Calculated properties

- single Nb adatom at a close-packed step of W(110): transition-state theory on PBEsol with r2SCAN+rVV10's prefactor (remark: the same calculation in r2SCAN+rVV10 missed its lab check on barriers; the prefactor is assumed, and may be tenfold off) frequency per pathway of exchange descent at the step edge at 25 °C 9.1e-11 s⁻¹, frequency per pathway of exchange descent at the step edge at 100 °C 2.8e-06 s⁻¹, frequency per pathway of exchange descent at the step edge at 250 °C 0.35 s⁻¹, frequency per pathway of exchange descent at the step edge at 400 °C 240 s⁻¹